corundum (alumina), (C_Al + Ge_Al) complex, lowest-energy configuration for each charge state by DD-r2SCAN (remark: not checked against measurements) → relaxation volume (charge 0) 0.9 Å³, slope of the formation energy with tensile biaxial strain in the (001) plane (charge 0) 38 meV/%, slope of the formation energy with tensile strain under uniaxial stress along [100] (charge 0) 13 meV/%
HfO2 in Pca21, La on Hf's site next to Y on Hf's site, in its lowest form at each charge by r²SCAN (remark: the pair may not be bound; not checked against measurements) → relaxation volume (charge -2, Fermi level at the valence band top) 22.7 Å³, relaxation volume (charge -2, Fermi level at the conduction band bottom) 19.2 Å³, slope of the formation energy with tensile biaxial strain in the (001) plane (charge -2, Fermi level at the valence band top) -413 meV/%, slope of the formation energy with tensile strain under uniaxial stress along [100] (charge -2, Fermi level at the valence band top) -79 meV/%